Computed values

Calculations on the recoil ejection of Cl from the surface of α-quartz SiO2(0001) with 9.7 geminal silanols per nm², then modified (added HCl: 4.2 per nm²) (kick along the outward normal to the Cl atom, which has no covalent bonds to the surface and lies 1.03 Å below the highest atom, 1.44 nm² cell at 0 K, one trajectory after a recoil of 2.07 eV, the departing fragment being the kicked atoms with any ligands that hung on them, less any that have broken away) with r2SCAN molecular dynamics (remark: may be off, as the trajectory didn't conserve energy well) yield a m_sph of the departing fragment at t = 155.8 fs of 0.00 Bohr magnetons, a m_sph of the departing fragment at t = 193.09 fs of 0.00 Bohr magnetons, a m_sph of the departing fragment at t = 243.39 fs of 0.00 Bohr magnetons, a m_sph of the departing fragment at t = 294.81 fs of 0.00 Bohr magnetons, a m_sph of the departing fragment at t = 342.34 fs of 0.00 Bohr magnetons and a m_sph of the departing fragment at t = 394.16 fs of 0.00 Bohr magnetons.
Calculations on the recoil ejection of HfCl from the surface of (-111) surface of monoclinic HfO2, originally clean, then Cl-substituted (O replaced by 2 Cl, 3.1 per nm²) (kick along the outward normal to the group HfCl as a whole with ligands that it shared with its neighbours, which has 4 Hf-O, 1 Hf-Cl and 1 Cl-Hf bonds to the surface and whose Hf lies 2.33 Å below the highest atom, 1.31 nm² cell at 0 K, one trajectory after a recoil of 25.31 eV, the departing fragment being the kicked atoms with any ligands that hung on them, less any that have broken away) with r2SCAN molecular dynamics yield a m_sph of the departing fragment at t = 10.63 fs of 0.00 Bohr magnetons, a m_sph of the departing fragment at t = 22.72 fs of 0.00 Bohr magnetons, a m_sph of the departing fragment at t = 35.86 fs of 0.00 Bohr magnetons, a m_sph of the departing fragment at t = 49.74 fs of 0.00 Bohr magnetons, a m_sph of the departing fragment at t = 64.61 fs of 0.00 Bohr magnetons and a m_sph of the departing fragment at t = 81.33 fs of 0.00 Bohr magnetons.